Calculated properties

Formula	Symmetry	System	Functional	Remark	Result
a single Ru adatom on Ti(0001)	-	-	PBEsol	the same calculation in r2SCAN+rVV10 missed its lab check on barriers; the program warned about an electronic state	activation energy for adatom hopping along the easiest direction 0.325 eV
lone Ru adatom on the Ti-alloyed W(110) surface, with Ti in 25% of top-layer sites	-	-	transition-state theory on RPBE with r2SCAN+rVV10's prefactor	not checked against measurements; the added element's arrangement is assumed	rate constant k_hop(25 °C) per path, easiest direction 8.2e-07 s⁻¹; rate constant k_hop(100 °C) per path, easiest direction 0.0042 s⁻¹; rate constant k_hop(250 °C) per path, easiest direction 70 s⁻¹; rate constant k_hop(400 °C) per path, easiest direction 15000 s⁻¹
BAs	F4̄3m, no. 216	Ge solute atom at an B lattice site, coherent TB on (111),, rotational twin, defect charge q = +1	r2SCAN (VASP)	not checked against measurements; uncertain by about 0.005 eV from the potential step across the fault	dopant segregation energy at the site closest to the fault plane, taken from the side of the polar fault with the lower dopant energy, negative values meaning segregation is favored -0.088 eV
InGaZnO₄ quenched into the amorphous state at 270 K ps⁻¹	-	O atom (bonded to 3 In and 1 Ga at 1.84 to 2.31 Å), pristine structure from quench run 4	r2SCAN with semicore states	such values missed their lab check; a learned potential made the glass	¹⁷O C_Q 3.16 MHz
non-crystalline Si₄O₅N₂	-	reaction Si-O + HF → Si-F + H-O of one molecule with one Si-O bond, product of attack on a representative 1.62 Å Si–O bond, attacked Si initially coordinated by 4 O, leaving O by 2 Si at 131° to that bond	r2SCAN+rVV10	a learned potential made the glass	distance between the attacked Si and the leaving O 2.97 Å; Si–F_mol distance at the attacked Si 1.57 Å; internuclear distance r from the transferred H to the F of the attacking molecule 3.25 Å; distance between the leaving O and the transferred H 0.97 Å
hexagonal La₂O₃	-	point defect Al_La, charge +1, spin 1/2, about Cs symmetry, nucleus: O with 1 Al at 1.80 Å and 3 La at 2.53 to 2.72 Å, 3.01 Å from the atom with the most spin, mean of 2 alike	DD-PBE0 on HSE06 geometries	-	Fermi contact hyperfine coupling a_iso of ¹⁷O -4.04 MHz; ¹⁷O anisotropic hfi parameter (A∥ − a)/2 -6.23 MHz; eQV_zz/h at the ¹⁷O nucleus -1.41 MHz; Voronoi spin population of the atom 0.034 electrons
2H-MoS₂	-	point defect Taᵢ	r2SCAN+rVV10 with HSE06 band edges	a lower state may be missing; a charge may not be stable; a further charge may be stable	maximum stable charge state 3 e
Br adatom on H-terminated Si(100)(2×1), both atoms of each dimer bearing one H	-	adsorbate surface density 0.85 × 10¹⁸ m⁻²	r2SCAN+rVV10	a bond of the surface opens	adsorbate net charge from Bader analysis -0.71 e; adsorption-induced change in vacuum level, ΔE_vac 0.16 eV; absolute value of the Hirshfeld magnetic moment on the adsorbate 0.01 Bohr magnetons
AlAs	-	point defect Siᵢ, q = +2	PBEsol	-	interatomic separation r(Si-Al) for the 4 Al atoms closest to Si 2.65 Å; force constant k of the Si–Al stretch (4 nearest Al atoms) 3.5 eV/Å²; interatomic separation r(Si-As) for the 6 As atoms closest to Si 2.83 Å; force constant k of the Si–As stretch (6 nearest As atoms) 0.7 eV/Å²
CsCl-type RuSi	Pm-3m	-	RPBE + Boltzmann transport	the same calculation in r2SCAN missed its lab check	electron mean free path λ at 295 K, from the ρλ product and the phonon-limited resistivity 35.4 nm; current-weighted electron mean free path at 295 K 39.3 nm
beta-Si₃N₄	-	C_N–Ge_Si center, charge 0, spin 1/2, on the N site with 3 Si at a mean 1.73 Å, about Cs symmetry, nucleus: N with 2 Si at 1.72 Å and 1 Ge at 1.82 Å, 3.02 Å from the atom with the most spin, mean of 2 alike	HSE06	-	nitrogen-14 hyperfine interaction tensor eigenvalue closest to zero 0.73 MHz; ¹⁴N principal hyperfine coupling constant (middle by magnitude) 0.79 MHz; largest-magnitude principal component of the nitrogen-14 hyperfine interaction 2.83 MHz; part of the ¹⁴N hyperfine constant a_iso due to core-electron spin polarization -0.53 MHz
the Σ5 (210)[001] symmetric tilt grain boundary in fcc Rh	-	-	r2SCAN + Landauer transport	this method missed its lab check; may not be converged	specific resistance (resistance × area) 0.309 fΩ m²; mean electron reflectivity 42.2 %; conductance per area from the Landauer formula 1.362 ×10¹⁵ S/m²
methylated amorphous SiO2 (a model of SiOCH), with 2.8 Si-CH3 and 1.4 OH per nm²	-	reaction OH* + Hthd → thd* + H2O (Hthd = 2,2,6,6-tetramethyl-3,5-heptanedione (enol)), 1.45 nm² cell, gas at 10 Pa	transition-state theory on ωB97M-V//r2SCAN+rVV10	r2SCAN+rVV10 missed its lab check on sticking probabilities; a higher saddle may lie on the way; one patch of a glass that a learned potential made; the slab may have a lower form	log10 of the site-normalized net reaction rate in s⁻¹ at 150 °C, with competing channels neglected -12.1; log10 of the site-normalized net reaction rate in s⁻¹ at 250 °C, with competing channels neglected -10.4; log10 of the site-normalized net reaction rate in s⁻¹ at 350 °C, with competing channels neglected -9.2; log10 of the site-normalized net reaction rate in s⁻¹ at 450 °C, with competing channels neglected -8.3
gaseous HfClBr⁺	-	doublet, cation of: bromochlorohafnium	ωB97X-D3(BJ)	-	Hirshfeld charge q(Hf) 0.99 e; Hirshfeld charge q(Cl) -0.03 e; Hirshfeld charge q(Br) 0.03 e; integrated spin density on the Hf atom (Hirshfeld partitioning) 0.97; integrated spin density on the Cl atom (Hirshfeld partitioning) 0.01; integrated spin density on the Br atom (Hirshfeld partitioning) 0.01
decomposition of adsorbed Al(CH₃)Cl₂ to adsorbed AlCl₂ and adsorbed CH₃ on Al-terminated θ-CuAl₂(001)	-	-	RPBE//rev-vdW-DF2	this method puts whole depositions too far uphill	reaction energy E_rxn, non-interacting separate adsorbates 0.14 eV
zinc-blende SiGe	F-43m	interstitial B, an ordered alloy, net spin 1 μB at charge 0 and 0 μB at charge -1, in a metastable form at charge -1	HISS	one charge is never the lowest (negative U); a lower electronic state was found; such values missed their lab check	structural relaxation energy of the q = 0 state from the atomic positions of the q = -1 state 0.30 eV; Huang–Rhys factor in charge state 0, starting from the geometry of charge state -1 26; accepting-mode phonon energy ħΩ for charge state 0, along the 0/-1 configuration coordinate 11 meV; structural relaxation energy of the q = -1 state from the atomic positions of the q = 0 state 0.29 eV; Huang–Rhys factor in charge state -1, starting from the geometry of charge state 0 19; accepting-mode phonon energy ħΩ for charge state -1, along the 0/-1 configuration coordinate 16 meV